Calculated properties

formula & symmetry & theory & largest principal value of ω$_{p}$ [eV] & ratio of the highest to the intermediate plasma energy ħω_p \\
\hline
Tb$_{5}$S$_{7}$ & C2/m & r2SCAN+rVV10 & 3.36 & 2.1 \\